First-principles data

DFT (PBEsol) run on Mo1 Nb1 W4 (C2/m, no. 12), Zr on the W site (next to 2 Mo, 1 Nb and 5 W), 1/24 substitution finished: energy of substitution = 0.32 eV
r2SCAN meta-GGA run on SrTa4O11 (P6322), Zr substituting for Ta (site 2 of 2), 1 in 8 finished: energy of substitution = 1.27 eV
HSE06+D3(BJ) run on AgC4N3 (Ima2), Pt substituting for Ag, 1 in 6 (remark: doubtful: it includes the strain energy of another functional's geometry) finished: energy of substitution = 1.39 eV
BEEF-vdW run on In1 Pd2 Zn1 (P4/mmm, no. 123), Hg on the In site, 1/8 substitution (remark: doubtful: it includes the strain energy of another functional's geometry) finished: energy of substitution = 0.73 eV
DFT-LDA run on tetradymite-type Bi2Te2Se (R-3m, no. 166), Si on the Se site, 1/7 substitution finished: energy of substitution = 2.63 eV
PET-OMAD-S (machine-learned potential) run on Cd1 S3 Zn2 (Imm2, no. 44), Ga on the Cd site, 1/5 substitution finished: energy of substitution = 0.53 eV
r2SCAN+rVV10+SOC run on Mg4 Zn3 (R-3, no. 148), Ag on the Mg site (next to 8 Mg and 6 Zn), 1/16 substitution finished: energy of substitution = -0.56 eV
SOGGA run on Mg1 S5 Se3 Zn7 (P3m1, no. 156), Te on the S site (site 5 of 5), 1/15 substitution (remark: doubtful: it includes the strain energy of another functional's geometry) finished: energy of substitution = 1.06 eV
r2SCAN meta-GGA run on Nb3Au2 (I4/mmm), Bi substituting for Nb (next to 5 Au and 9 Nb), 1 in 15 finished: energy of substitution = 1.61 eV
rVV10 run on Hf2 Nb2 S10 Zr1 (P3m1, no. 156), Bi on the Nb site (site 1 of 2), 1/6 substitution finished: energy of substitution = 2.53 eV
r2SCAN meta-GGA run on C1 Ge11 (C2, no. 5), Al on the Ge site (site 6 of 6), 1/22 substitution finished: energy of substitution = -0.25 eV
rev-vdW-DF2 run on 2H-niobium disulfide, Si on the S site, 1/16 substitution (remark: doubtful: it includes the strain energy of another functional's geometry) finished: energy of substitution = 2.47 eV
r2SCAN meta-GGA run on rhombohedral barium titanate, Cd on the Ti site, 1/7 substitution finished: energy of substitution = 9.87 eV
DFT (PBEsol) run on Ga5 In2 P3 Sb4 (Cm, no. 8), Te on the P site (next to 4 In), 1/9 substitution (remark: doubtful: it includes the strain energy of another functional's geometry) finished: energy of substitution = 0.38 eV
r2SCAN+SOC run on Se4 V5 (I4/m, no. 87), Si on the vanadium site (12-fold site), 1/15 substitution (remark: doubtful: it includes the strain energy of another functional's geometry) finished: energy of substitution = 0.79 eV
DFT-LDA run on Si2GeSn (Pmm2), Sb substituting for Sn (next to 2 Ge and 2 Sn), 1 in 8 finished: energy of substitution = 0.44 eV